Calculated properties

Pb<sub>7</sub>Nb<sub>10</sub> [P-31m] was studied in PET-MAD-S 1.6 (machine-learned potential), where its elastic constant C44 equals 60.06 GPa, its Poisson's ratio (Hill average) equals 0.292, its longitudinal speed of sound in a polycrystal equals 4.093 km/s, its transverse speed of sound in a polycrystal equals 2.220 km/s and its elastic Debye temperature equals 266.1 K.